Cd2F8U (No. 121)
functional: r²SCAN+U
average volume per atom: 14.8 A^3/atom

Nb5RhTa6 (No. 71)
functional: r²SCAN
remark: metallic, and in good metals electrons carry most of the heat
bulk-to-shear modulus ratio: 3.54
longitudinal wave velocity: 4.59 km s⁻¹
transverse sound velocity: 2.08 km s⁻¹
average sound velocity: 2.34 km s⁻¹
T_Debye: 269 K
glass limit of κ_lat: 0.72 W/m·K

BrErO4W (No. 2)
functional: r²SCAN shifted to the HSE06 gap
static refractive index n(0): 1.96
optical dielectric constant: 3.84
real refractive index (589 nm): 2.00
optical birefringence (λ → ∞): 0.098
birefringence at 589 nm: 0.107
Abbe's number: 31

Bi2PtSe2Sn2 (No. 12)
functional: r²SCAN+rVV10
second-order elastic constant C44: 22.8 GPa
second-order elastic constant C55: 11.1 GPa
second-order elastic constant C66: 13.3 GPa
second-order elastic constant C15: 9.8 GPa
second-order elastic constant C25: -5.1 GPa
second-order elastic constant C35: -0.4 GPa

N4O2Ti9 (No. 165)
functional: r²SCAN
interband part of Im ε(ω) at a photon energy of 3 eV: 16
interband part of Im ε(ω) at a photon energy of 5 eV: 7.0

AlFePt (No. 63)
functional: r²SCAN
average volume per atom: 13.7 A^3/atom

S8ScZr4 (No. 166)
functional: r²SCAN
mean Bader effective charge QB of Sc: 1.78 e
mean Bader effective charge QB of Zr: 2.03 e
mean Bader effective charge QB of S: -1.24 e

Cu4IrZr5 (No. 123)
functional: r²SCAN
modulus of rigidity: 37.6 GPa
E: 103 GPa
Poisson's ratio (μ): 0.37
mass density: 8.59 g/cm3
incompressibility K: 137 GPa
A^U: 0.87

TaNiRuIr (Pmmm)
functional: r²SCAN
ε1 at 633 nm: 15
imaginary part of the dielectric constant at a wavelength of 633 nm: 37

La2Pt2Te (P4/mbm)
functional: r²SCAN+rVV10
main component Vzz of the EFG tensor at La: 7.78 ×10²¹ V/m²
La quadrupolar asymmetry parameter ηQ: 0.18
magnitude of the La quadrupole coupling constant: 38.8 MHz
La NQR frequency ν_NQR (highest line): 8.28 MHz
main component Vzz of the EFG tensor at Te: -34.8 ×10²¹ V/m²
Te quadrupolar asymmetry parameter ηQ: 0.00

BiO2 (No. 87)
functional: r²SCAN
width of the energy range where the principal components of Re ε differ in sign: 0.00 eV
⟨ε2^inter⟩ (800–2500 nm): 3.2

HgO3Te (No. 2)
functional: r²SCAN
5d orbital population per Hg atom (occupied states): 9.8
occupied Hg 5d band centre relative to the VBM: -5.10 eV
5s orbital population per Te atom (occupied states): 1.3
occupied Te 5s band centre relative to the VBM: -8.05 eV
5p orbital population per Te atom (occupied states): 1.9
occupied Te 5p band centre relative to the VBM: -3.95 eV